First-principles data

Q: What does GGA-PBEsol give for ZnNi2Sc (space group No. 123)?
A: The calculated band gap is 0.0 eV.

Task: estimate the DD-r2SCANH result for Rb2SiSb2 (space group No. 72) (+1% equibiaxial strain in (010), other strain components zero).
Answer: calculated band gap 1.6 eV

Q: What does HISS+SOC give for GaIn2Zr (space group No. 139)?
A: The calculated band gap is 0.0 eV.

Q: What does SG4 give for CuAuNiSn2 (space group P3m1)?
A: The calculated band gap is 0.0 eV.